According to OFR2, Pb substituting for In (site 3 of 4) in In4Ga3As7 [Cm] (1 in 12) (remark: doubtful: it includes the strain energy of another functional's geometry) has a substitution energy of 1.2 eV.
According to HSE06 hybrid DFT, HgZn5Se6 [P1] has a theoretical largest spacing between adjacent energy levels near the Fermi level of 1.719 eV and a theoretical E_gap (HOMO-LUMO) of 1.719 eV.
According to r2SCAN+rVV10, the (100) surface of CdHg2SeO6 [P-1] (11.9 Å film) has an E_vac − E_CBM of 5.4 eV.
According to r2SCAN meta-GGA, a neutral In vacancy (V_{In}) (next to 1 In and 3 S) in a sheet of In2TeS (36-atom cell) (remark: doubtful) has a workfunction of 5.9 eV.